Calculations on the neutral tantalum vacancy in tetragonal intermetallic Ta<sub>4</sub>WRu<sub>3</sub> [I4/mmm] (supercell of 32 atoms) with r²SCAN yield a density of states within about 0.4 eV of the Fermi energy of 0.543 states/eV per atom.
Calculations on monoclinic Ti<sub>3</sub>NbCo<sub>4</sub>Si<sub>4</sub> (titanium niobium cobalt silicide) [Pm] with r²SCAN yield a formation energy from the elements of -0.3 eV atom⁻¹.